Computed values

compound & space group & theory & remark & formation energy per atom [eV per atom] & experiment \\
\hline
Ni$_3$Ag$_3$Sn$_2$ & Pm & WC & - & 0.04 & - \\
CoPtFe & P3m1 & PW91 & doubtful: it includes the strain energy of another functional's geometry & 0.00 & - \\
NbW$_3$Se$_8$ & Pmm2 & rev-vdW-DF2 & - & -0.63 & - \\
ZrW$_2$HfSi$_4$ & Pm & SevenNet-l3i5 (machine-learned potential) & doubtful: it relaxed to a cell whose proportions differ from the given one's by over 8% & -0.45 & - \\
Ni22InB6 & F-43m & DFT-PBE & - & -0.23 & - \\
CdS & R3m & DFT (r2SCAN) & - & -0.80 & CdS (hexagonal, P63mc): formation enthalpy = -161.9 kJ/mol, or -0.839 eV/atom \\
AlScN$_2$ & C2/m & DFT-PBE & - & -1.67 & - \\
YOI & P4/nmm & r2SCAN+rVV10 & doubtful: it includes the strain energy of another functional's geometry & -3.21 & - \\